First-principles data

- a free-standing (100) film of 6 cation layers cut from polar orthorhombic (Pca21) ZrO2, polar axis c, 1×2 cell, bare, doped with 1 Ge for Zr per 51 Å² cell, dopants in the middle layers: r²SCAN+rVV10 (remark: not checked against measurements; includes the doped film's leaving its phase) solution energy (taking up rutile GeO2 and giving off monoclinic ZrO2) -0.226 eV per Ge, magnitude of the change on doping in the vacuum-level step 0.02 eV
- a free-standing (001) film of 6 cation layers cut from polar orthorhombic (Pca21) Hf0.5Zr0.5O2, polar axis c, Hf and Zr in alternate planes, 1×2 cell, with 2 × (OH⁻ added on the positive face and H⁺ added on the negative face), doped with 1 Ge for Hf per 53 Å² cell, dopants in the outermost cation layer at the polarization's negative face: r²SCAN+rVV10 (remark: not checked against measurements; includes a lasting rearrangement of the host) solution energy (taking up rutile GeO2 and giving off monoclinic HfO2) -0.434 eV per Ge